First-principles data

r2SCAN+U predicts that Zn4MnO5 [Cm] has a spacing between the uppermost valence band and the next one of like spin of 0.02 eV.

r2SCAN+U predicts that BaCo2(PO4)2 [R-3] has a 300 K effective density of valence-band states NV of 6.9e+20 per cm³, a spacing between the uppermost valence band and the next one of like spin of 0.50 eV and an energy distance to the opposite-spin VBM of 0.35 eV.

r2SCAN predicts that Rb2IrNb3O12 [R-3m] has a density of electronic states at εF of 0.32 per eV per atom.

r2SCAN gives NiCu7 [Fm-3m] an imaginary part of the dielectric constant due to interband transitions at 3 eV of 7.9 and an imaginary part of the dielectric constant due to interband transitions at 5 eV of 5.8.

r2SCAN predicts that Ba2Ag2CoO2Se2 [I4/mmm] has a spacing between the uppermost valence band and the next one of like spin of 0.00 eV.

r2SCAN gives Co2Ni3Pt2 [C2/m] a formation enthalpy of -0.09 eV/atom.

r2SCAN+U+rVV10 gives Rb3Tl3CuCl8 [C2/m] a magnetisation μ0M of 0.023 T.

r2SCAN+rVV10 shifted to the HSE06 gap gives C9H10ClFO2S [P-1] a lowest photon energy with direct absorption coefficient α_dir ≥ 1 μm⁻¹ of 4.97 eV, a calculated E_onset − Eg of 0.06 eV, a lowest photon energy with direct absorption coefficient α_dir ≥ 10 μm⁻¹ of 5.10 eV, a direct optical absorption coefficient α at λ = 589 nm of 0.00 per μm and an ideal solar cell efficiency for a 0.5 μm thick absorber with direct absorption only of 0.0 %.